Simulation summary

| crystal | space group | case | functional | remark | result | lab value |
|---|---|---|---|---|---|---|
| Ni2CuSn | #225 | - | DFT-PBEsol | - | N(E) within ~0.2 eV of EF 0.540 states/eV per atom; average electron speed at the Fermi level 6.220 10⁵ m/s | - |
| PdCoSi2 | #11 | +1.5% [100] uniaxial strain | DFT-PBE | - | N(E) within ~0.2 eV of EF 0.318 states/eV per atom; energy relative to the unstrained structure 1.357 meV atom⁻¹; stress along the uniaxial loading direction (positive for tension) 2.244 GPa | - |
| Zr2CoCu | #6 | +1.5% [001] uniaxial strain | DFT-PBEsol | - | N(E) within ~0.2 eV of EF 0.888 states/eV per atom; average electron speed at the Fermi level 2.251 10⁵ m/s | - |
| PtPdGe2 | #31 | uniaxial strain ∥ [100]: +2%, transverse dimensions constant | AM05 | - | N(E) within ~0.2 eV of EF 0.298 states/eV per atom | - |
| manganese metal | #229 | - | DFT-PBE | not the ground state | N(E) within ~0.2 eV of EF 2.019 states/eV per atom; average electron speed at the Fermi level 2.611 10⁵ m/s; spin polarization ratio near the Fermi energy 55.61 %; Voigt–Reuss–Hill shear modulus 52.33 GPa; VRH Young's modulus 146.6 GPa; elastic stiffness coefficient c11 254.8 GPa | Mn (I-43m): shear modulus = 76 GPa; Mn (α, I-43m): Young's modulus = 198 GPa (polycrystal, 298 K, annealed) |
| FeNi | Pm-3m | on the lattice of FePd | AM05 | - | N(E) within ~0.2 eV of EF 1.889 states/eV per atom; average electron speed at the Fermi level 2.349 10⁵ m/s; spin polarization ratio near the Fermi energy -81.26 %; largest local magnetic moment (spin contribution) 2.978 μ_B | unstrained Fe0.5Ni0.5 (alloy, Fm-3m): ordered moment = 2.6 μB (for Fe, neutron diffraction and magnetometry) |
| Mn6IrPd | #187 | -1.6% [0001] uniaxial strain | LDA (VWN) | - | N(E) within ~0.2 eV of EF 0.729 states/eV per atom | - |
| L12 MgAg3 | #221 | biaxially strained by +0.5% in the (001) plane | TPSS | - | N(E) within ~0.2 eV of EF 0.287 states/eV per atom; average electron speed at the Fermi level 12.65 10⁵ m/s; energy relative to the unstrained structure 0.353 meV atom⁻¹; average of the two in-plane principal stresses (tension taken as positive) 0.560 GPa | - |
| Nb2S3Se | - | freestanding sheet, ε_biax = +1.2% in plane | DFT-r2SCAN | - | N(E) within ~0.2 eV of EF 0.736 states/eV per atom; energy relative to the unstrained structure 4.123 meV atom⁻¹; mean in-plane 2D stress (positive = tensile) 1.664 N/m | - |
| TaGeSi | P4/mmm | - | DFT-r2SCAN | - | N(E) within ~0.2 eV of EF 0.249 states/eV per atom | - |
| NbSn2Se6 | #12 | - | DFT (LDA) | - | N(E) within ~0.2 eV of EF 0.275 states/eV per atom | - |
| NbMoCN | #156 | +1% [1-100] uniaxial strain | DFT-PBEsol | - | N(E) within ~0.2 eV of EF 0.299 states/eV per atom; energy relative to the unstrained structure 1.272 meV atom⁻¹; stress along the uniaxial loading direction (positive for tension) 3.887 GPa | - |
| HgGa5 | #187 | - | r2SCAN+D4 | - | N(E) within ~0.2 eV of EF 0.366 states/eV per atom | - |
| Fe2Co2PtNi3 | #99 | - | DFT-PBEsol | - | N(E) within ~0.2 eV of EF 0.727 states/eV per atom; spin polarization ratio near the Fermi energy -52.44 %; largest local magnetic moment (spin contribution) 2.883 μ_B | - |
| AuInSn3 | #9 | -1.5% [001] uniaxial strain | LAK | - | N(E) within ~0.2 eV of EF 0.377 states/eV per atom | - |
| Sr2RuSnO6 | #123 | - | DFT-PBEsol | doubtful | N(E) within ~0.2 eV of EF 0.397 states/eV per atom; spin polarization ratio near the Fermi energy 9.85 %; largest local magnetic moment (spin contribution) 0.805 μ_B | - |
| WTiGe2 | #25 | -0.75% [001] uniaxial strain | r2SCAN+rVV10 | - | N(E) within ~0.2 eV of EF 0.386 states/eV per atom; average electron speed at the Fermi level 6.282 10⁵ m/s | - |
| Sn2S3Se | #156 | lattice parameters set to W2S3Se values | vdW-DF-C09 | - | N(E) within ~0.2 eV of EF 0.491 states/eV per atom | - |
| CrFeHgZn | #99 | at 4 GPa | MS2 | not the ground state | N(E) within ~0.2 eV of EF 0.484 states/eV per atom; average electron speed at the Fermi level 4.229 10⁵ m/s; spin polarization ratio near the Fermi energy -21.45 %; largest local magnetic moment (spin contribution) 3.200 μ_B | - |
| MoReC2Te2 | #10 | - | r2SCAN+rVV10 | - | N(E) within ~0.2 eV of EF 0.449 states/eV per atom | - |
| GaVC2 | #156 | +3.6% biaxial strain parallel to (0001), zero out-of-plane strain | DFT (LDA) | - | N(E) within ~0.2 eV of EF 0.313 states/eV per atom | - |
| BiRuV2O6 | #146 | - | revTPSS | not the ground state | N(E) within ~0.2 eV of EF 0.765 states/eV per atom; spin polarization ratio near the Fermi energy -2.41 %; largest local magnetic moment (spin contribution) 1.415 μ_B | - |
| NbNiAl2 | #119 | +1% [100] uniaxial strain | DFT-PBEsol | - | N(E) within ~0.2 eV of EF 0.863 states/eV per atom; average electron speed at the Fermi level 2.878 10⁵ m/s | - |
| W5Mo2 | Fmmm | +2.25% biaxial strain in the (100) plane, other dimensions held | DFT-PBE | - | N(E) within ~0.2 eV of EF 0.514 states/eV per atom; energy relative to the unstrained structure 33.51 meV atom⁻¹; average of the two in-plane principal stresses (tension taken as positive) 14.08 GPa | - |